When SrZnIn3 (Fmm2) is calculated with HSE06, the volume is 26.3 Å³ per atom.
We ran HSE06 on a (11-20) slab of YCuSi (P-6m2) (film thickness 16.3 Å) (remark: doubtful: it includes the strain energy of another functional's geometry) and found that its surface energy is 1.60 J/m².
We ran HSE06 on an arsenic-for-sulfur substitution (5-fold site) in Na2GeS3 (P2_1/c) (1 out of 12) and found that its lattice constant a is 6.980 Å, its lattice constant b is 15.65 Å, its lattice constant c is 5.826 Å, its mean distance from the doped site to its nearest neighbour is 2.359 Å and its change in volume per atom is 1.930 %.
We ran LDA on an arsenic-for-phosphorus substitution in a sheet of AgP2F12 (1 out of 6) and found that its work function is 9.95 eV.
When Pb4CdS3Se2 (R3m) is calculated with PBEsol (remark: without LO-TO splitting), the top optical phonon is 231 cm⁻¹.
We ran r²SCAN+D3(BJ) on Sb2Te3Se2 (Cm) and found that its shear modulus (Hill average) is 8.26 GPa, its Young's modulus (Hill average) is 20.13 GPa, its highest zone-centre vibration of the computed cell is 220.3 cm⁻¹, its Poisson's ratio (Hill average) is 0.219, its longitudinal speed of sound in a polycrystal is 2.094 km/s and its transverse speed of sound in a polycrystal is 1.256 km/s.
When Cs3MnH5 (I4/mcm) is calculated with HSE06, the lattice constant a is 8.390 Å and the lattice constant c is 12.66 Å.
When a lanthanum-for-calcium substitution in Ca2RuIr3Si4 (P-4m2) (1 out of 8) is calculated with vdW-DF-C09 (remark: doubtful: it includes the strain energy of another functional's geometry), the substitution energy is -0.60 eV.
We ran HSE06 on a neutral Zr interstitial in ZrTi2N (Cmmm) (36-atom cell) and found that its density of states within about 0.4 eV of the Fermi level is 0.363 states/eV per atom.
We ran PBEsol on a thin film exposing the (110) face of Nb4Mo (~10 Å thick ({310} of the parent cubic lattice)) and found that its lattice constant a is 3.219 Å, its lattice constant b is 10.28 Å, its mean distance to the nearest neighbour is 2.696 Å and its height between the outermost atoms is 8.784 Å.
We ran r2SCAN on ScMnGe (I4/mmm) and found that its density of states within about 0.2 eV of the Fermi level is 0.829 states/eV per atom, its spin polarisation near the Fermi level is -31.77 % and its largest spin moment on one atom is 3.677 μB.
When a (101) slab of Co2Cu2Al (I4/mmm) (film thickness 8.2 Å) is calculated with HSE06 (remark: doubtful: the cells may be in different spin or electronic states, so their differences needn't come from the stated change), the net moment is 0.68 μB per atom.
We ran BEEF-vdW on a (10-10) slab of Pd2Sn (P-62m) (film thickness 19.2 Å) (remark: doubtful: it includes the strain energy of another functional's geometry) and found that its surface energy is 1.16 J/m².
When CuInSn2 (P4/mmm) is calculated with PBEsol+SOC, the density of states within about 0.4 eV of the Fermi level is 0.428 states/eV per atom.
When a (100) slab of MgCe2Ni2 (P4/mbm) (film thickness 7.4 Å) is calculated with PBEsol, the net moment is 0.24 μB per atom.
When a (110) slab of VWGe4 (P4/mmm) (film thickness 6.9 Å) is calculated with r2SCAN, the surface energy is 1.67 J/m².